With r²SCAN on HSE06 geometries, we obtain for Sc_Hf–Sc_Hf in HfZrO4 (HZO) in Pc (polar orthorhombic phase, Hf and Zr in alternate (001) planes, charge -1, spin 1/2, about C1 symmetry, nucleus: Sc with 7 O at 2.06 to 2.30 Å, part of the defect, 2.25 Å from the atom with the most spin) (remark: not checked against measurements; this charge is never the stable one) a ⁴⁵Sc quadrupolar coupling constant C_Q of 14.2 MHz.